{"formula": "TiN(100) (bare) vs. a-Si3N4 (NH2: 4.3 nm⁻², NH: 4.3 nm⁻²)", "case": "initial uptake of (1-ethyl-1,4-cyclohexadiene)(ethylbenzene)ruthenium after the inhibitor ethanol (100 Pa; a layer with a one-molecule gap in each cell wherever it stays), at 10 Pa precursor", "xc": "transition-state theory on r2SCAN+rVV10 (no better than guessing on published processes)", "remark": "this method missed its lab check on sticking probabilities; first steps on ideal surfaces, not a film's selectivity; one patch of a glass that a learned potential made; the slab has a lower form; this approach missed its lab check on selectivity; uptake on Si3N4 is rough; uptake on TiN(100) may be too low", "log10 of the uptake rate on TiN(100) over that on Si3N4 (250 °C)": -23.4, "log10 of the uptake rate on TiN(100) over that on Si3N4 (350 °C)": -20.1}